Simulation summary

Q: What does transition-state theory on r2SCAN+rVV10 give for the reaction O-GaEt2* + H2O + H2O → O-GaEt(OH)* + C2H6 + H2O (co-reactant's ligand exchange; following O-H* + GaEt3 → O-GaEt2* + C2H6; the grafted Ga is bonded to one O and one OH of the surface) on hydroxylated α-cristobalite SiO₂(101) with 4.9 single silanols per nm² (lateral cell area of 1.63 nm²) (remark: this method missed its lab check on barriers)?
A: The log10 of the rate constant in s⁻¹ from the adsorbed state at 100 °C is -0.1, the log10 of the rate constant in s⁻¹ from the adsorbed state at 200 °C is 2.5, the log10 of the rate constant in s⁻¹ from the adsorbed state at 300 °C is 4.2 and the log10 of the rate constant in s⁻¹ from the adsorbed state at 400 °C is 5.4.

Q: What does transition-state theory on HSE06-D3(BJ)//r2SCAN+rVV10 with a ωB97M-V cluster correction give for the reaction AsH3(g) → AsH2* + H* (dissociative adsorption) at the two atoms of one dimer (bare Si and bare Si) on otherwise H-passivated Si(001)-2×1 surface (lateral cell area of 2.36 nm²) (remark: r2SCAN+rVV10 missed its lab check on barriers)?
A: The log10 of the rate constant in s⁻¹ from the adsorbed state at 800 °C is 9.5 and the log10 of the rate constant in s⁻¹ from the adsorbed state at 1000 °C is 10.0.

Q: What does transition-state theory on HSE06-D3(BJ)//r2SCAN+rVV10 with a CCSD(T) cluster correction give for the reaction CH3* + H* → CH4(g) (recombinative desorption) at two bonded surface atoms (Si-CH3 and Ge-H) on otherwise H-covered Si(110) (1.25 nm² cell) (remark: r2SCAN+rVV10 missed its lab check on barriers; a higher saddle may lie on the way)?
A: The log10 of k in 1/s for the activated step at a temperature of 400 °C is -7.9, the log10 of k in 1/s for the activated step at a temperature of 600 °C is -3.0, the log10 of k in 1/s for the activated step at a temperature of 800 °C is 0.0 and the log10 of k in 1/s for the activated step at a temperature of 1000 °C is 2.1.

Q: What does transition-state theory on r2SCAN+rVV10 give for the reaction BH3(g) → BH2* + H* (dissociative adsorption) at neighbouring atoms of two dimers in one row (bare Ge and bare Ge) on bare Ge(001)-2×1 surface (lateral cell area of 2.56 nm²) (remark: this method missed its lab check on barriers)?
A: The log10 of the rate constant in s⁻¹ from the adsorbed state at 300 °C is 7.2, the log10 of the rate constant in s⁻¹ from the adsorbed state at 400 °C is 8.1 and the log10 of the rate constant in s⁻¹ from the adsorbed state at 500 °C is 8.8.

Q: What does transition-state theory on r2SCAN+rVV10 give for the etch step *AgCl + *Cl → AgCl2(g) (the Ag is an adatom, and takes Cl from the terrace) on Ag(111) with 0.9 Cl per nm² on its terrace (1.15 nm² cell) (remark: not checked against measurements; the products lie above the transition state; the saddle may be that of another motion)?
A: The log10 of the rate constant of the barrier-crossing step at 25 °C, with k in s⁻¹ is 11.4, the log10 of the rate constant of the barrier-crossing step at 250 °C, with k in s⁻¹ is 11.9 and the log10 of the rate constant of the barrier-crossing step at 600 °C, with k in s⁻¹ is 12.1.

Q: What does transition-state theory on r2SCAN+rVV10 give for the reaction SiH2Cl* → SiH2* + Cl* (further dissociation; following SiH2Cl2 → SiH2Cl* + Cl*; the grafted Si is bonded to three Mo of the surface) on bare Mo(110) (1.12 nm² cell) (remark: not checked against measurements)?
A: The log10 of k in 1/s for the activated step at a temperature of 100 °C is 9.4, the log10 of k in 1/s for the activated step at a temperature of 200 °C is 10.1, the log10 of k in 1/s for the activated step at a temperature of 300 °C is 10.5 and the log10 of k in 1/s for the activated step at a temperature of 400 °C is 10.9.

Task: estimate the transition-state theory on HSE06-D3(BJ)//r2SCAN+rVV10 with a ωB97M-V cluster correction result for the reaction NH2* → NH* + H* (decomposition of an adsorbed fragment; the group's H moves to a surface Si atom that is two bonds from its site) at two neighbouring atoms of a step's edge (Si-NH2 and bare Si) on stepped 4H-SiC(0001̄) surface with bilayer steps, H-terminated except at the reaction site (lateral cell area of 2.62 nm²) (remark: r2SCAN+rVV10 missed its lab check on barriers).
Answer: log10 of k in 1/s for the activated step at a temperature of 1100 °C 6.5, log10 of k in 1/s for the activated step at a temperature of 1350 °C 7.5 and log10 of k in 1/s for the activated step at a temperature of 1600 °C 8.2

Q: What does transition-state theory on r2SCAN+rVV10 give for the reaction N-MoCl4* + NH3 → N-MoCl3(NH2)* + HCl (co-reactant's ligand exchange; following N-H* + MoCl5 → N-MoCl4* + HCl; the grafted Mo is bonded to one N of the surface; one surface proton has also moved) on β-Si₃N₄(0001) surface with 6.0 NH₂/nm² and 6.0 NH/nm² (lateral cell area of 1.50 nm²) (remark: this method missed its lab check on barriers; the products lie above the transition state)?
A: The log10 of the rate constant in s⁻¹ from the adsorbed state at 400 °C is 4.3.